1. rhombohedral BaTiO$_{3}$ [#160], Y$_{\mathrm{Ti}}$ defect: DFT-r2SCAN net atomic charge of Y from Bader analysis, defect charge state +1 2.19 e, net atomic charge of Y from Bader analysis, defect charge state -1 2.17 e
2. clean Y$_{2}$O$_{3}$(111) slab with the bixbyite structure, top Y atom (originally bonded to 5 O) carrying 3 Cl and 2 py (the surface has 3 H on its O atoms; py = pyridine), lateral cell area of 1.94 nm²: r2SCAN+rVV10 (remark: a state may be metastable) net Bader charge on the Y atom 2.21 e, total net charge on the ligands (Bader) -2.41 e, outward movement of the Y atom 1.01 Å, shortest Y–surface bond length 2.17 Å, residual coordination number of the Y atom to the surface 3
3. clean AlN (10$\bar{1}$0) facet, neutral Y atom on Al's site, 1.23 nm² slab cell: r2SCAN+rVV10 Bader charge of Y in the top atomic layer 2.00 e, Bader charge of Y in the first subsurface layer 1.97 e, Bader charge of the Y atom in the fourth atomic layer 1.97 e, Bader charge of Y in the sixth atomic layer 1.96 e
4. YF$_{3}$(010) with one added YF$_{3}$ unit, added Y atom (originally bonded to 6 F) carrying 3 hfac (the surface has 3 F fewer), lateral cell area of 1.66 nm²: r2SCAN+rVV10 net Bader charge on the Y atom 2.36 e, total net charge on the ligands (Bader) -2.39 e, outward movement of the Y atom 0.04 Å, shortest Y–surface bond length 2.23 Å, residual coordination number of the Y atom to the surface 3